Within r2SCAN, Cd2SeTe (#8) (biaxially strained by +2% in the (001) plane) is found to have an effective mass of electrons of 0.09 m_e.
A two-dimensional crystal of GeSnSe4 was studied in PBE (remark: doubtful: the gap is so narrow that the bands may be inverted), where its effective mass of electrons equals 0.37 m_e.
Within LDA, Hf2ZrTiO8 (#111) (biaxially strained by -0.5% in the (001) plane) (remark: doubtful) is found to have an effective mass of electrons of 1.91 m_e.
Within RPBE, cubic CaSnO3 (1.5 GPa) is found to have an effective mass of electrons of 0.23 m_e.